| Crystal | Symmetry | Case | Theory | Result |
|---|---|---|---|---|
| Ag3Ca3PAs2 | P-6, #174 | +2.4% (0001) biaxial strain, out-of-plane dimension fixed | MACE-MPA-0 (machine-learned potential) | E_strain 10.59 meV per atom; mean in-plane stress σ_∥ (positive = tensile) 3.098 GPa |
| Y3Fe2Ga9 | C2/m | - | PBE | heat of formation -0.5 eV per atom |